First-principles data

compound, space group, system, theory, remark, result
c-indium sesquioxide, -, "Os dopant on an In site, at the In site with 6 O neighbors (average distance 2.19 Å), spin moment 2 μB in the +3 charge state and 3 μB in the +2 charge state, with the +2 charge state in a metastable structure", HISS, the host also self-traps holes; such values missed their lab check, vertical emission energy if radiative (hole capture at charge +2) 0.08 eV; vertical photoionization energy (hole release from charge +3) 2.48 eV
hexagonal lanthanum(III) oxide, -, "Ge dopant on a La site, total magnetic moment 1 μB for q = 0 and 0 μB for q = -1, metastable configuration at q = -1", HSE06, one charge is never the lowest (negative U); the host also self-traps holes; such energies were too low in their lab check, vertical emission energy if radiative (hole capture at charge -1) 1.14 eV; vertical photoionization energy (hole release from charge 0) 4.62 eV
wurtzite gallium(III) nitride, "P63mc, hexagonal", "defect pair of a vacant Ga site and a Mg dopant on a Ga site, N↑ − N↓ equivalent to 2 μB at q = +2 and 1 μB at q = +1", DD-r2SCAN, the same atoms are lower as another defect; such values missed their lab check, vertical emission energy if radiative (electron capture at charge +2) 2.22 eV; vertical photoionization energy (electron release from charge +1) 3.61 eV; vertical emission energy if radiative (hole capture at charge +1) 0.08 eV; vertical photoionization energy (hole release from charge +2) 1.47 eV
β-Ga2O3, C2/m, "Ca on Ga's site next to a vacancy of Ga, on the Ga site with 4 O neighbours at a mean 1.84 Å and the Ga site with 6 O neighbours at a mean 2.00 Å, net spin 0 μB at charge -2 and 1 μB at charge -3, in a metastable form at charge -2", r2SCAN, one charge is never the lowest (negative U); may be a broken-symmetry spin state; the pair isn't bound at some charges; an unsure charge correction; such energies were too low in their lab check, vertical emission energy if radiative (electron capture at charge -2) 1.20 eV
wurtzite aluminium nitride, "P63mc, hexagonal", "defect pair of a vacant Al site and a Si dopant on an Al site, total magnetic moment 1 μB for q = -1 and 0 μB for q = -2, metastable configuration at q = -1", HSE06, such energies were too low in their lab check, vertical emission energy if radiative (electron capture at charge -1) 2.35 eV; vertical photoionization energy (electron release from charge -2) 3.88 eV; vertical emission energy if radiative (hole capture at charge -2) 1.71 eV; vertical photoionization energy (hole release from charge -1) 3.24 eV
beta-trisilicon tetranitride, "P63/m, hexagonal", "defect pair of a H interstitial and a Mg dopant on a Si site, total magnetic moment 1 μB for q = 0 and 0 μB for q = -1, metastable configuration at q = 0", DD-r2SCAN, such values missed their lab check, vertical emission energy if radiative (electron capture at charge 0) 4.94 eV; vertical photoionization energy (hole release from charge 0) 2.01 eV
ordered Hf0.5Zr0.5O2, "Pc, monoclinic", "defect pair of a H interstitial and a vacant O site, at an O site coordinated by 2 Hf and 1 Zr (mean distance 2.11 Å), magnetic moment 0 μB in charge state +3 and 1 μB in charge state +2", HISS, one charge is never the lowest (negative U); the pair isn't bound at some charges; such values missed their lab check, vertical emission energy if radiative (electron capture at charge +3) 0.86 eV; vertical photoionization energy (electron release from charge +2) 3.43 eV
zinc blende gallium(III) arsenide, "F-43m, cubic", "defect pair of a vacant As site and a Zn dopant on a Ga site, total magnetic moment 1 μB for q = +1 and 0 μB for q = 0, metastable configuration at q = 0", HSE06, one charge is never the lowest (negative U); such energies were too low in their lab check, vertical emission energy if radiative (electron capture at charge +1) 0.52 eV; vertical photoionization energy (hole release from charge +1) 0.82 eV
hafnon (hafnium orthosilicate), -, "Bi dopant on a Hf site, N↑ − N↓ equivalent to 1 μB at q = 0 and 0 μB at q = -1", HSE06, such energies were too low in their lab check, vertical emission energy if radiative (electron capture at charge 0) 4.20 eV; vertical photoionization energy (electron release from charge -1) 6.08 eV; vertical emission energy if radiative (hole capture at charge -1) 1.17 eV; vertical photoionization energy (hole release from charge 0) 3.04 eV
4H-carborundum, -, "defect pair of a H interstitial and a Mg dopant on a Si site, Si k-site, spin moment 2 μB at q = +1, 1 μB at q = 0, not the ground-state structure at q = +1 but a metastable one", DD-r2SCAN, such values missed their lab check, vertical emission energy if radiative (electron capture at charge +1) 2.82 eV; vertical photoionization energy (electron release from charge 0) 3.42 eV; vertical emission energy if radiative (hole capture at charge 0) 0.08 eV; vertical photoionization energy (hole release from charge +1) 0.68 eV
rock salt magnesia, -, "Mn dopant on a Mg site, N↑ − N↓ equivalent to 3 μB at q = +2 and 4 μB at q = +1", r2SCAN, such energies were too low in their lab check, vertical emission energy if radiative (electron capture at charge +2) 2.71 eV; vertical photoionization energy (electron release from charge +1) 5.68 eV; vertical photoionization energy (hole release from charge +2) 2.98 eV
wurtzite beryllia, -, "vacant Be site, N↑ − N↓ equivalent to 3 μB at q = +1 and 2 μB at q = 0", HISS, such values missed their lab check, vertical emission energy if radiative (electron capture at charge +1) 7.88 eV; vertical photoionization energy (electron release from charge 0) 10.43 eV; vertical emission energy if radiative (hole capture at charge 0) 0.41 eV; vertical photoionization energy (hole release from charge +1) 2.97 eV
diamond cubic Si, Fd-3m, "B on Si's site next to N on Si's site, net spin 0 μB at charge 0 and 1 μB at charge -1", HSE06, such energies were too low in their lab check, vertical emission energy if radiative (electron capture at charge 0) 0.10 eV; vertical photoionization energy (electron release from charge -1) 0.24 eV; vertical emission energy if radiative (hole capture at charge -1) 0.90 eV; vertical photoionization energy (hole release from charge 0) 1.05 eV
monoclinic HfO2, P21/c, "Al on Hf's site next to Al on Hf's site, net spin 1 μB at charge -1 and 0 μB at charge -2, in a metastable form at charge -2", HISS, one charge is never the lowest (negative U); such values missed their lab check, vertical emission energy if radiative (electron capture at charge -1) 2.62 eV; vertical photoionization energy (electron release from charge -2) 6.26 eV
alpha-aluminium oxide, -, "N dopant on an O site, N↑ − N↓ equivalent to 1 μB at q = 0 and 0 μB at q = -1", HSE06, such energies were too low in their lab check, vertical emission energy if radiative (electron capture at charge 0) 3.67 eV; vertical photoionization energy (electron release from charge -1) 6.66 eV; vertical emission energy if radiative (hole capture at charge -1) 1.46 eV; vertical photoionization energy (hole release from charge 0) 4.45 eV
anatase (titania), -, "Fe dopant on a Ti site, N↑ − N↓ equivalent to 4 μB at q = +2 and 3 μB at q = +1", HISS, the same atoms are lower as another defect; the spin is unsure; a lower electronic state was found; such values missed their lab check, vertical emission energy if radiative (electron capture at charge +2) 1.86 eV
zinc blende gallium(III) phosphide, -, "Ga self-interstitial, N↑ − N↓ equivalent to 0 μB at q = +3 and 1 μB at q = +2", r2SCAN, one charge would lose its carrier to a band; such energies were too low in their lab check, vertical emission energy if radiative (electron capture at charge +3) 1.76 eV; vertical photoionization energy (hole release from charge +3) 0.08 eV
α-quartz silicon dioxide, -, "defect pair of a vacant O site and a F dopant on an O site, total magnetic moment 0 μB for q = +3 and 1 μB for q = +2, metastable configuration at q = +3", r2SCAN, one charge is never the lowest (negative U); the pair isn't bound at some charges; an unsure charge correction; such energies were too low in their lab check, vertical emission energy if radiative (electron capture at charge +3) 3.35 eV; vertical photoionization energy (hole release from charge +3) 3.26 eV
cubic Y2O3, Ia-3, "Sb on Y's site, on the Y site with 6 O neighbours at a mean 2.28 Å, net spin 1 μB at charge -3 and 0 μB at charge -4", HISS, it has rearranged away from the named sites; one charge is never the lowest (negative U); the same atoms are lower as another defect; the host also self-traps holes; such values missed their lab check, vertical emission energy if radiative (hole capture at charge -4) 4.65 eV
hexagonal boron nitride, -, "vacant B site, total magnetic moment 1 μB for q = -2 and 0 μB for q = -3, metastable configuration at q = -2", r2SCAN, an unsure charge correction; such energies were too low in their lab check, vertical emission energy if radiative (electron capture at charge -2) 0.42 eV; vertical photoionization energy (electron release from charge -3) 2.14 eV; vertical emission energy if radiative (hole capture at charge -3) 2.64 eV; vertical photoionization energy (hole release from charge -2) 4.36 eV
quartz-type germanium oxide, -, "S dopant on an O site, total magnetic moment 0 μB for q = +2 and 1 μB for q = +1, metastable configuration at q = +1", DD-r2SCAN, it has rearranged away from the named sites; the same atoms are lower as another defect; such values missed their lab check, vertical emission energy if radiative (electron capture at charge +2) 1.75 eV; vertical photoionization energy (electron release from charge +1) 5.57 eV; vertical emission energy if radiative (hole capture at charge +1) 2.26 eV; vertical photoionization energy (hole release from charge +2) 6.08 eV
sinoite (disilicon dinitride oxide), -, "Mn dopant on a Si site, N↑ − N↓ equivalent to 4 μB at q = -1 and 5 μB at q = -2", r2SCAN, such energies were too low in their lab check, vertical emission energy if radiative (electron capture at charge -1) 1.21 eV; vertical photoionization energy (electron release from charge -2) 3.14 eV; vertical emission energy if radiative (hole capture at charge -2) 2.48 eV; vertical photoionization energy (hole release from charge -1) 4.42 eV
C, Fd-3m, "Ge on C's site next to Mg on C's site, net spin 1 μB at charge +1 and 0 μB at charge 0", HISS, it has rearranged away from the named sites; such values missed their lab check, vertical emission energy if radiative (electron capture at charge +1) 4.97 eV; vertical photoionization energy (electron release from charge 0) 5.53 eV; vertical emission energy if radiative (hole capture at charge 0) 0.49 eV; vertical photoionization energy (hole release from charge +1) 1.05 eV
zinc blende gallium(III) antimonide, -, "antisite Sb on the Ga sublattice, N↑ − N↓ equivalent to 1 μB at q = +1 and 0 μB at q = 0", r2SCAN, one charge would lose its carrier to a band; such energies were too low in their lab check, vertical emission energy if radiative (hole capture at charge 0) 0.40 eV
wurtzite zinc(II) oxide, -, "C dopant on an O site, N↑ − N↓ equivalent to 3 μB at q = +1 and 2 μB at q = 0", r2SCAN, one charge is never the lowest (negative U); such energies were too low in their lab check, vertical emission energy if radiative (electron capture at charge +1) 0.15 eV; vertical photoionization energy (hole release from charge +1) 1.11 eV
diamond-cubic germanium, "Fd-3m, cubic", "substitutional Pd impurity, N↑ − N↓ equivalent to 1 μB at q = -1 and 0 μB at q = -2", HISS, the spin is unsure; such values missed their lab check, vertical emission energy if radiative (electron capture at charge -1) 0.13 eV; vertical photoionization energy (electron release from charge -2) 0.41 eV; vertical emission energy if radiative (hole capture at charge -2) 0.65 eV; vertical photoionization energy (hole release from charge -1) 0.94 eV
2H-WS2, P63/mmc, "N on S's site, net spin 1 μB at charge 0 and 0 μB at charge -1", HSE06, such energies were too low in their lab check, vertical emission energy if radiative (electron capture at charge 0) 1.30 eV; vertical photoionization energy (electron release from charge -1) 1.34 eV; vertical emission energy if radiative (hole capture at charge -1) 0.18 eV; vertical photoionization energy (hole release from charge 0) 0.22 eV
tetragonal SrTiO3, I4/mcm, "Ir on Ti's site, net spin 2 μB at charge +1 and 1 μB at charge 0", DD-r2SCAN, depends on the cell's size; may include a distortion of the host itself; such values missed their lab check, vertical emission energy if radiative (electron capture at charge +1) 1.01 eV; vertical photoionization energy (electron release from charge 0) 2.77 eV; vertical emission energy if radiative (hole capture at charge 0) 0.98 eV; vertical photoionization energy (hole release from charge +1) 2.74 eV
monoclinic zirconium oxide, "P21/c, monoclinic", "N interstitial, N↑ − N↓ equivalent to 1 μB at q = +2 and 0 μB at q = +1", HISS, such values missed their lab check, vertical emission energy if radiative (electron capture at charge +2) 1.25 eV; vertical photoionization energy (electron release from charge +1) 5.35 eV
indium gallium zinc oxide, "P2/m, monoclinic", "defect pair of the O self-interstitial and a Hf dopant on an In site, cation-ordered model, 6-fold O-coordinated In site, mean neighbour distance 2.19 Å, spin moment 1 μB at charge +2 and 0 μB at charge +1", HISS, such values missed their lab check, vertical emission energy if radiative (electron capture at charge +2) 1.36 eV; vertical photoionization energy (hole release from charge +2) 2.69 eV
zinc blende ZnS, -, "P dopant on a S site, N↑ − N↓ equivalent to 1 μB at q = 0 and 0 μB at q = -1", DD-r2SCAN, such values missed their lab check, vertical emission energy if radiative (electron capture at charge 0) 2.27 eV; vertical photoionization energy (electron release from charge -1) 3.29 eV; vertical emission energy if radiative (hole capture at charge -1) 0.64 eV; vertical photoionization energy (hole release from charge 0) 1.66 eV
zinc-blende CdTe, F-43m, "Au on Cd's site, net spin 1 μB at charge 0 and 0 μB at charge -1", DD-r2SCAN, such values missed their lab check, vertical emission energy if radiative (electron capture at charge 0) 1.17 eV; vertical photoionization energy (electron release from charge -1) 1.46 eV; vertical emission energy if radiative (hole capture at charge -1) 0.34 eV; vertical photoionization energy (hole release from charge 0) 0.63 eV